{"formula": "Si₁₆BC₁₄N", "sg": "Pmm2, orthorhombic", "case": "carriers: holes", "xc": "HSE", "hole mass in HSE06, in the lightest direction [mₑ]": 0.28, "hole mass in HSE06, in the heaviest direction [mₑ]": 4.93, "assured density-of-states mass of the holes in HSE06 [mₑ]": 1.05, "complexity factor of the holes in HSE06": 2.2, "assured complexity factor of the holes in HSE06": 2.2, "least vertical distance from the holes' band to the next, near its edge, in HSE06 [eV]": 0.27}
{"formula": "ZrNbMoO₁₀As", "sg": "P4₂, tetragonal", "case": "carriers: holes", "xc": "HSE", "hole mass in HSE06, in the lightest direction [mₑ]": 0.20, "assured density-of-states mass of the holes in HSE06 [mₑ]": 2.89, "complexity factor of the holes in HSE06": 20.4, "assured complexity factor of the holes in HSE06": 11.2, "least vertical distance from the holes' band to the next, near its edge, in HSE06 [eV]": 0.29}
{"formula": "ordered ZrTe₀.₂₅S₂.₇₅", "sg": "Pm, monoclinic", "case": "carriers: holes", "xc": "HSE", "hole mass in HSE06, in the lightest direction [mₑ]": 0.19, "hole mass in HSE06, in the heaviest direction [mₑ]": 13.59, "assured density-of-states mass of the holes in HSE06 [mₑ]": 1.48, "complexity factor of the holes in HSE06": 4.6, "assured complexity factor of the holes in HSE06": 4.6, "least vertical distance from the holes' band to the next, near its edge, in HSE06 [eV]": 0.79}
{"formula": "Zn₅CdSe₃S₃", "sg": "Pmm2, orthorhombic", "case": "carriers: holes", "xc": "HSE", "hole mass in HSE06, in the lightest direction [mₑ]": 0.22, "density-of-states mass of the holes in HSE06 [mₑ]": 1.23, "assured density-of-states mass of the holes in HSE06 [mₑ]": 1.23, "complexity factor of the holes in HSE06": 3.2, "assured complexity factor of the holes in HSE06": 3.2, "least vertical distance from the holes' band to the next, near its edge, in HSE06 [eV]": 0.30}
{"formula": "pyrochlore lutetium stannate", "case": "carriers: holes", "xc": "HSE", "hole mass in HSE06, in the lightest direction [mₑ]": 2.10, "hole mass in HSE06, in the heaviest direction [mₑ]": 2.10, "density-of-states mass of the holes in HSE06 [mₑ]": 2.71, "assured density-of-states mass of the holes in HSE06 [mₑ]": 2.71, "complexity factor of the holes in HSE06": 1.5, "assured complexity factor of the holes in HSE06": 1.5}
{"formula": "NiCuO₂", "sg": "Cmmm, orthorhombic", "case": "carriers: holes", "xc": "HSE", "remark": "without spin-orbit coupling", "hole mass in HSE06, in the lightest direction [mₑ]": 0.46, "hole mass in HSE06, in the heaviest direction [mₑ]": 2.17, "density-of-states mass of the holes in HSE06 [mₑ]": 1.77, "assured density-of-states mass of the holes in HSE06 [mₑ]": 1.15, "complexity factor of the holes in HSE06": 2.8, "assured complexity factor of the holes in HSE06": 1.5}
{"formula": "TlSn2Br5", "sg": "I4/mcm", "case": "carriers: holes", "xc": "HSE", "hole mass in HSE06, in the lightest direction [mₑ]": 1.44, "hole mass in HSE06, in the heaviest direction [mₑ]": 1.57, "density-of-states mass of the holes in HSE06 [mₑ]": 5.42, "assured density-of-states mass of the holes in HSE06 [mₑ]": 5.42, "complexity factor of the holes in HSE06": 6.7, "assured complexity factor of the holes in HSE06": 6.7}
{"formula": "Fe₄PbSr₆O₁₀Br₄Cl₂", "sg": "P4̄m2, tetragonal", "case": "carriers: holes", "xc": "HSE", "remark": "without spin-orbit coupling", "hole mass in HSE06, in the lightest direction [mₑ]": 0.28, "assured density-of-states mass of the holes in HSE06 [mₑ]": 0.77, "complexity factor of the holes in HSE06": 2.5, "assured complexity factor of the holes in HSE06": 2.5, "least vertical distance from the holes' band to the next, near its edge, in HSE06 [eV]": 1.14}
{"formula": "Ca2Cu3O4Cl2", "sg": "I4/mmm", "case": "carriers: holes", "xc": "HSE", "remark": "without spin-orbit coupling", "hole mass in HSE06, in the lightest direction [mₑ]": 0.72, "density-of-states mass of the holes in HSE06 [mₑ]": 1.85, "assured density-of-states mass of the holes in HSE06 [mₑ]": 1.85, "complexity factor of the holes in HSE06": 2.2, "assured complexity factor of the holes in HSE06": 2.2, "least vertical distance from the holes' band to the next, near its edge, in HSE06 [eV]": 1.02}
{"formula": "ordered Ge₀.₇₅Si₀.₂₅S₂", "sg": "C2, monoclinic", "case": "carriers: holes", "xc": "HSE", "hole mass in HSE06, in the lightest direction [mₑ]": 0.74, "assured density-of-states mass of the holes in HSE06 [mₑ]": 1.73, "complexity factor of the holes in HSE06": 1.9, "assured complexity factor of the holes in HSE06": 1.9, "least vertical distance from the holes' band to the next, near its edge, in HSE06 [eV]": 0.10}
{"formula": "TlFeOF2", "sg": "P4/mmm", "case": "carriers: holes", "xc": "HSE", "remark": "without spin-orbit coupling", "hole mass in HSE06, in the lightest direction [mₑ]": 0.84, "hole mass in HSE06, in the heaviest direction [mₑ]": 5.60, "assured density-of-states mass of the holes in HSE06 [mₑ]": 3.60, "complexity factor of the holes in HSE06": 5.3, "assured complexity factor of the holes in HSE06": 5.3, "least vertical distance from the holes' band to the next, near its edge, in HSE06 [eV]": 0.00}
{"formula": "CdRe2O8", "sg": "P-3m1", "case": "carriers: holes", "xc": "HSE", "hole mass in HSE06, in the lightest direction [mₑ]": 3.93, "hole mass in HSE06, in the heaviest direction [mₑ]": 4.18, "assured density-of-states mass of the holes in HSE06 [mₑ]": 9.73, "complexity factor of the holes in HSE06": 6.0, "assured complexity factor of the holes in HSE06": 4.2, "least vertical distance from the holes' band to the next, near its edge, in HSE06 [eV]": 0.00}
{"formula": "C18H5", "sg": "P2/m", "case": "carriers: holes", "xc": "HSE", "hole mass in HSE06, in the lightest direction [mₑ]": 0.11, "density-of-states mass of the holes in HSE06 [mₑ]": 0.92, "assured density-of-states mass of the holes in HSE06 [mₑ]": 0.92, "complexity factor of the holes in HSE06": 5.0, "assured complexity factor of the holes in HSE06": 5.0, "least vertical distance from the holes' band to the next, near its edge, in HSE06 [eV]": 0.28}
{"formula": "ordered BaIn₂As₀.₂₅P₁.₇₅", "sg": "P3m1, trigonal", "case": "carriers: holes", "xc": "HSE", "hole mass in HSE06, in the lightest direction [mₑ]": 0.07, "hole mass in HSE06, in the heaviest direction [mₑ]": 0.43, "assured density-of-states mass of the holes in HSE06 [mₑ]": 0.22, "complexity factor of the holes in HSE06": 1.6, "assured complexity factor of the holes in HSE06": 1.6, "least vertical distance from the holes' band to the next, near its edge, in HSE06 [eV]": 0.50}
{"formula": "NaSbSe₂", "sg": "C2/c, monoclinic", "case": "carriers: both", "xc": "HSE", "hole mass in HSE06, in the lightest direction [mₑ]": 0.19, "hole mass in HSE06, in the heaviest direction [mₑ]": 0.76, "assured density-of-states mass of the holes in HSE06 [mₑ]": 0.31, "complexity factor of the holes in HSE06": 1.2, "assured complexity factor of the holes in HSE06": 1.2, "least vertical distance from the holes' band to the next, near its edge, in HSE06 [eV]": 0.74}
{"formula": "rhodium(III) oxide(II)", "case": "carriers: holes", "xc": "HSE", "hole mass in HSE06, in the lightest direction [mₑ]": 1.70, "hole mass in HSE06, in the heaviest direction [mₑ]": 6.55, "assured density-of-states mass of the holes in HSE06 [mₑ]": 4.10, "complexity factor of the holes in HSE06": 4.1, "assured complexity factor of the holes in HSE06": 2.0, "least vertical distance from the holes' band to the next, near its edge, in HSE06 [eV]": 0.01}